TiN(001)/a-Al2O3/TiN(001) stack with 5.2 extra O atoms per nm², O atom (bonded to 3 Al at 1.78 to 1.82 Å; 2.7 Å from the defect's centre; 3.8 Å into the amorphous Al2O3 from the electrode's outer plane) at an O vacancy (3.9 Å into the amorphous Al2O3 from the electrode's outer plane) in a stack by r2SCAN (remark: one small model of the interface; the stack has a lower, rebuilt form) -> ground-state QTAIM charge of O -1.74 e, core-hole-induced increase in on-site electron occupation for bands within about 1 eV of EF 0.00
amorphous SiO2 with 4.1 OH per nm², reaction O-H* + Hf(OiPr)4 → O-Hf(OiPr)3* + iPrOH (Hf(OiPr)4 = tetraisopropoxohafnium) at a full inhibitor layer of acetic acid (bound by AcOH + OH* → C2H3O2* + H2O; 3.4 per nm²), less one molecule per cell,, 1.45 nm² cell by optB88-vdW//r²SCAN+rVV10 (remark: not checked against measurements; one patch of a glass that a learned potential made; the slab has a lower form) -> E(adsorbed products) − E(separated reactants) -2.13 eV
amorphous In-Ga-Zn-O (In:Ga:Zn = 3:1:2), Zn atom (neighbours O at 1.84, 1.93 and 1.95 Å; nearest metal Zn at 2.82 Å; 2.22 Å from the defect) at an O vacancy (charge +1; the missing O was bonded to 1 In, 1 Ga and 2 Zn; nearest metals In at 1.8 Å, Zn at 2.2 Å, Zn at 2.6 Å, Ga at 3.0 Å and Ga at 3.6 Å) by LAK on r²SCAN geometries (remark: a learned potential made the glass; this form is never the stable one in HSE06) -> atomic s spin population ρs in the PAW sphere 0.002 electrons, p spin population ρp inside the atom's PAW sphere 0.011 electrons, nd↑ − nd↓ in the atom's PAW sphere 0.013 electrons
gaseous tris(isopropylcyclopentadienyl)lanthanum (La(iPrCp)3), C atom (bonded to H, 2 C and La; C-C 1.41 Å, C-La 2.85 Å; one of 6 alike), one molecule in free space by r²SCAN on r²SCAN+rVV10 geometries -> ground-state QTAIM charge of C -0.12 e, atoms-in-molecules (AIM) charge on C with the core vacancy present and its charge counted -1.26 e, highest minus lowest initial-state C 1s core-level shift (CLS) among like atoms 0.09 eV
Si2H6 on W(110) by detailed balance with unit sticking on rev-vdW-DF2 (remark: this method missed its lab check on binding energies; an adsorbate has partly split) -> log10 of the desorption rate constant in s⁻¹ at 200 °C -32.5, log10 of the desorption rate constant in s⁻¹ at 300 °C -23.7, log10 of the desorption rate constant in s⁻¹ at 400 °C -17.6
noncentrosymmetric orthorhombic Pca2₁ polymorph of Hf0.5Zr0.5O2, (101) film, εxx = εyy = +3%, single SQS cell (Hf16Zr16O64) by r²SCAN+rVV10 -> V/N_cation 34.67 Å3, mean anion polar displacement (fluorite reference) 0.244 Å, average biaxial film stress σf (compressive negative) 9.3 GPa
4H-SiC, C-on-Si antisite paired with P on the Si site, 4H, q = +1, Si site (4 × C at 1.88–1.89 Å) by r2SCAN -> Bader effective charge of an individual C atom at a distance of 3.2 Å from the defect center -2.41 e, ⟨q_Bader⟩ over 2 Si atoms at 3.4 Å from the defect centre 2.70 e, ⟨q_Bader⟩ over 2 Si atoms at 4.0 Å from the defect centre 2.71 e, Bader effective charge of an individual Si atom at a distance of 4.5 Å from the defect center 2.71 e, Bader effective charge of an individual Si atom at a distance of 4.6 Å from the defect center 2.72 e
InGaZnO4 in the amorphous phase, Ga atom (bonded to 4 O; 3.68 Å from the defect) at an O vacancy holding two H (charge 0; as two H on metals; the missing O was bonded to 3 In and 1 Ga; nearest metals Ga at 1.7 Å, In at 2.1 Å, In at 2.3 Å, In at 2.6 Å and Zn at 3.4 Å) by r2SCAN (remark: not checked against measurements; a learned potential made the glass; with the core hole its sign may differ) -> initial-state contribution to the Ga 1s binding energy shift from the average over Ga atoms in the defect-free film -0.22 eV, Ga 1s BE shift (initial state only, same atom, defective minus pristine) -0.13 eV
O at the Σ11 (113)[1-10] symmetric tilt grain boundary in fcc Ir, one solute atom per 0.86 nm² by RPBE (remark: the same calculation in r2SCAN missed its lab check) -> solute segregation energy to the lowest-energy site from a substitutional site in bulk Ir (negative if bound) -0.64 eV
amorphous In-Zn mixed oxide with a molar In-to-Zn ratio of 1:2, O atom (bonded to 1 In and 2 Zn; to 2 In and 2 Zn without the defect; 1.59 Å from the defect) at interstitial H (charge -1; as a hydroxyl; nearest metals In at 2.6 Å, Zn at 2.7 Å, In at 2.8 Å, Zn at 2.8 Å and Zn at 2.9 Å) by r2SCAN (remark: such values missed their lab check; a learned potential made the glass; metals trap two of the electrons, and in HSE06 such forms are almost never as stable as charge +1; includes a lasting rearrangement of the glass) -> ¹⁷O NMR quadrupolar coupling parameter C_Q -2.78 MHz, EFG asymmetry parameter η 0.81
gas-phase dissociative electron attachment e⁻ + AlH(OtBu) → AlH⁻ + OtBu by B2GP-PLYP-D3(BJ)//ωB97X-D3(BJ) (remark: not checked against measurements) -> thermochemical threshold Eth(0 K) 3.49 eV
rocksalt MgO, interstitial N by r²SCAN with HSE06 band edges (remark: a lower state may be missing; such peaks were too low in GaN) -> photoluminescence peak energy for radiative recombination of a valence-band hole with the defect in charge state -1 2.51 eV
hydroxylated m-HfO2(-111) (2.3 terminal OH and 2.3 μ-OH per nm²), band of the O-H stretch of OH bonded to Hf (one mode per cell) at the reacting site before the step O-H* + ZnEt2 → O-ZnEt* + C2H6, slab model with a cell area of 1.3 nm² by r²SCAN+rVV10 -> average length of the bonds undergoing the stretching vibration 0.961 Å, bond-projected interatomic force constant in Cartesian coordinates 49.7 eV/Å²
cubic InP [F-43m], Gd on the In site, uncharged defects, concentration 1×10^20 cm^-3 by HSE06 (partly with r²SCAN force constants) + T-matrix and Boltzmann transport (remark: the same calculation in r2SCAN missed its lab check) -> average defect scattering rate of 0.5 THz phonons from mass contrast alone 0.0066 ns⁻¹, average defect scattering rate of 1 THz phonons from mass contrast alone 0.17 ns⁻¹, average defect scattering rate of 1.5 THz phonons from mass contrast alone 2.6 ns⁻¹, average defect scattering rate of 2 THz phonons from mass contrast alone 13 ns⁻¹, average defect scattering rate of 3 THz phonons from mass contrast alone 7.4 ns⁻¹
rhombohedral Sb2Te3 [R-3m], Fe on Sb's site, in the growth that favours it most, with chemical potentials relative to the elements of -0.1 eV for Fe and -0.18 eV for Sb by r²SCAN+rVV10 with HSE06 band edges (remark: an unsure finite-size correction; not checked against measurements) -> E_f(q = 0, EF = E_VBM) 0.58 eV, E_f(q = -1, EF = E_VBM) 0.59 eV, formation energy with the Fermi level at midgap 0.37 eV
half-monolayer (2×1) phase of O in triply coordinated sites on Mo(110), C atom (bonded to H, C and N; one of 2 alike) of intact adsorbed imidazole, at a coverage of 0.89/nm² by PBEsol ΔSCF on r²SCAN+rVV10 geometries (remark: its lab check passed, but had no case like this; at best metastable, as a reacted form is lower) -> EB(C 1s) (EF = 0, calibrated to one experimental line) 285.57 eV